DFT results

Formula, Symmetry, Case, Method, Result
tetragonal CaSnS₂, P4/nmm, "(101) surface, 7.6 Å slab", DFT-HSE06, surface energy 0.5 J/m2
MgLaCu, P-62m, "(10-10) surface, 6.6 Å film", DFT (LDA), density of states within about 0.2 eV of the Fermi level 0.916 states/eV per atom